Calculated properties

Compound & Space group & Case & Functional & Remark & Result \\
\hline
epsilon-TiO & - & - & GGA-PBEsol & - & K_0 238 GPa \\
Ba2La2TiTa2O12 & R-3 & - & r2SCAN meta-GGA & - & E_form -3.5 eV atom⁻¹ \\
CsAgCuNbTe₄ & Ama2 & - & r2SCAN meta-GGA & - & mean atomic volume 35 A^3/atom \\
HfTi2C3 & P-3m1 & - & r2SCAN meta-GGA & - & ρ(300 K) 13 uOhm cm \\
Hg3V2O6 & P-1 & (011) surface & r2SCAN meta-GGA & - & surface energy σ 0.2 J/m² \\
SrNiAl₄Si₂ & R3̄m & - & r2SCAN meta-GGA & - & mean atomic volume 20 A^3/atom \\
MgAgSb & I-4c2 & (100) surface & r2SCAN meta-GGA & may be polar & surface energy σ 0.6 J/m² \\
Ca7Pd3O12 & C2 & gap: HSE06, wavelength: 190, period: 100, width: 30, height: 150 & r2SCAN with the gap of HSE06, with independent particles & - & refractive index n of the film at 190 nm 2.23; 190 nm k value of the film 1.21 \\
LiCu₂VSe₄ & P4̄2m & - & HSE06 hybrid DFT & - & computed smallest direct gap 1.79 eV; volumetric mass density 4.22 g/cm^3; formation energy ΔE_cp relative to the most competing phases 25 meV/atom \\
CdZn2Se3 & Cmc21 & - & r2SCAN+rVV10 & - & G 23 GPa; tensile modulus 61 GPa \\
Cu2Ta4O11 & C2/c & compare: mixture & GGA-PBEsol & - & PBEsol band gap 1.44 eV \\
ScIn₄S₇ & C2/m & - & r2SCAN+rVV10 & - & volumetric mass density 4.53 g/cm^3; formation energy ΔE_cp relative to the most competing phases 94 meV/atom; cohesive energy 4.00 eV atom⁻¹; density of states at the Fermi level 0.27 per eV per atom \\